DFT results

Calculations on Im-3m Na(100) deposited on I-4 BPO4(100) with r2SCAN+rVV10 yield a shortest distance across of 2.24 Å and an interface dipole of -1.27 eV.
Calculations on Fm-3m ZrN(100) deposited on Fm-3m NaF(100), fit 2 with r2SCAN+rVV10 yield a shortest distance across of 2.71 Å and an interface dipole of 1.25 eV.
Calculations on Fm-3m LaSe(100) deposited on P-421m BaSe3(100) with r2SCAN+rVV10 yield a shortest distance across of 2.81 Å and an interface dipole of -2.93 eV.
Calculations on Fm-3m TiN(100) deposited on Pna21 BiInO3(110) with r2SCAN+rVV10 yield a shortest distance across of 1.70 Å and an interface dipole of -1.52 eV.
Calculations on Pm-3m HoMg(110) deposited on Ibam Ba2ZnSb2(010) with r2SCAN+rVV10 yield a shortest distance across of 2.95 Å and an interface dipole of 1.35 eV.
With r2SCAN+rVV10, we obtain for P63/mmc Hf(0001) deposited on I-42m Cu2ZnSiTe4(103), fit 3 a shortest distance across of 2.54 Å and an interface dipole of -0.314 eV.
Calculations on P-3m1 Ti2O(01-11) deposited on I-42d ZnSnAs2(110) with r2SCAN+rVV10 yield a shortest distance across of 2.44 Å and an interface dipole of -1.21 eV.
With r2SCAN+rVV10, we obtain for Pmmn TaNi3(010) deposited on P-4m2 InGaAs2(100) [zincblende (110)] a shortest distance across of 2.31 Å and an interface dipole of 0.160 eV.